HSE06 predicts that a nearest-neighbor Ga_Al–C_N pair in AlN (charge +1, spin 1, about C1 symmetry, nucleus: Al with 3 N at 1.85 to 1.86 Å and 1 C at 2.09 Å, 2.09 Å from the atom with the most spin) (remark: the isotropic part lacks core polarization) has an isotropic hyperfine parameter a for ²⁷Al of -4.96 MHz and an axial part b of the aluminum-27 hyperfine interaction (A∥ = A_iso + 2b) of 8.42 MHz.
HSE06 predicts that a nearest-neighbor V_O–Zn_Al pair in corundum (Al2O3) (charge 0, spin 1/2, about C1 symmetry, nucleus: Al with 5 O at 1.83 to 1.95 Å, 3.09 Å from the atom with the most spin) (remark: the isotropic part lacks core polarization) has an isotropic hyperfine parameter a for ²⁷Al of 135 MHz and an axial part b of the aluminum-27 hyperfine interaction (A∥ = A_iso + 2b) of 12.9 MHz.